Simulation summary

crystal, space group, case, measured, theory, remark, result
wurtzite CdTe, P63mc, -, "CdTe (zincblende, F-43m): hole mass = 0.63 m_e (300 K)", r²SCAN, -, hole mass (harmonic mean over directions) 0.251 m_e
Cr5Ir, P4/mmm, -2% biaxial strain in the (100) plane, -, GAM, doubtful, net magnetic moment 0.48 μB per atom